Simulation summary

CaGaAl2 [Pnma, No. 62], (001) surface, d_slab = 5.6 Å by PET-OMAD-S (machine-learned potential) => surface energy 0.8 J/m²